Compound, Space group, Case, Method, Remark, (+1/0) transition level above the bulk valence band maximum for the defect in bulk material [eV], (0/-1) transition level above the bulk valence band maximum for the defect in bulk material [eV], (-1/-2) transition level above the bulk valence band maximum for the defect in bulk material [eV]
GaAs, F-43m, "Ga_As antisite at the Ga core of the Lomer edge dislocation, Burgers vector 1/2⟨110⟩, line along ⟨110⟩, glide plane (001), core structure: 5/7 ring, one defect per 16.0 Å of line", r2SCAN, not checked against measurements; the crystal between the cell's cores is strongly sheared, 0.05, 0.21, 0.52